First-principles data

According to DFT (r2SCAN), the (010) manganese ditelluride surface (space group Pnnm, no. 58) (top layer Te, then Mn) has a moment within spheres of topmost atoms (Mn) of 4.34 μB. According to DFT (r2SCAN), the (10-1) Sr3IrO6 surface (space group P21/c, no. 14) (top layer O, then O and O) has a moment within spheres of topmost atoms (Ir) of 1.02 μB. At the DFT (r2SCAN) level, the (100) surface of CsCl-type CoSi (space group Pm-3m) (ending in half a plane of Si over Co) shows a moment within spheres of topmost atoms (Co) of 0.72 μB. At the r²SCAN+U level, the (011) Rb2NaCoF6 surface (space group Immm, no. 71) (top layer half a plane of Na, then Rb) shows a moment within spheres of topmost atoms (Co) of 3.11 μB. At the DFT (r2SCAN) level, the (11-20) La3CoGaS7 surface (space group P63, no. 173) (top layer half a plane of S, then half a plane of Co2Ga2S2, half a plane of S, La, 2 S, S, LaS, La, La, LaS, S, 2 S, La and 2 S) shows a moment within spheres of topmost atoms (Co) of 2.21 μB. At the DFT (r2SCAN) level, the (101) surface of BaFe2As2 (space group I4/mmm) (ending in As over Fe) shows a moment within spheres of topmost atoms (Fe) of 2.83 μB. According to DFT (r2SCAN), the (001) Ti2Bi surface (space group I4/mmm, no. 139) (top layer Bi, then Ti) has a moment within spheres of topmost atoms (Ti) of 1.44 μB. According to DFT (r2SCAN), the (110) surface of Sr2YbReO6 (space group Fm-3m) (ending in 2 O over Sr2YbReO2) has a moment within spheres of topmost atoms (Yb) of 0.45 μB and a moment within spheres of topmost atoms (Re) of 0.37 μB. At the DFT (r2SCAN) level, the (110) Y4Fe3B6 surface (space group C2/m, no. 12) (top layer half a plane of B, then Y, Y, 2 B and Fe) shows a moment within spheres of topmost atoms (Fe) of 2.17 μB. According to r²SCAN+U, the (10-2) Tutton's salt K2Fe(SO4)2·6H2O surface (top layer half a plane of H, then half a plane of H and H) has a moment within spheres of topmost atoms (Fe) of 3.50 μB. At the DFT (r2SCAN) level, the (10-10) facet of Yb2O2(CN2) (space group P-3m1, no. 164) (top layer half a plane of CN2, then YbO) shows a moment within spheres of topmost atoms (Yb) of 0.85 μB. According to r²SCAN+rVV10, the (10-1) Gd(NO3)(OH)2 surface (space group P21, no. 4) (top layer 2 O, then H) has a moment within spheres of topmost atoms (Gd) of 6.88 μB. At the DFT (r2SCAN) level, the (001) surface of triclinic CuWO4 (space group P-1) (ending in O over CuO) shows a moment within spheres of topmost atoms (Cu) of 0.66 μB. According to DFT (r2SCAN), the (105) surface of CoPt4 (space group I4/mmm) (ending in CoPt4 over CoPt4) has a moment within spheres of topmost atoms (Pt) of 0.24 μB and a moment within spheres of topmost atoms (Co) of 2.30 μB. At the r²SCAN+U level, the (0001) surface of BaSrFe4O8 (space group P-31m) (ending in half a plane of Sr over 3 O) shows a moment within spheres of topmost atoms (Fe) of 3.62 μB. At the DFT (r2SCAN) level, the (001) surface of La5Si3 (space group I4/mcm) (ending in half a plane of Si over 2 La) shows a moment within spheres of topmost atoms (La) of 0.00 μB.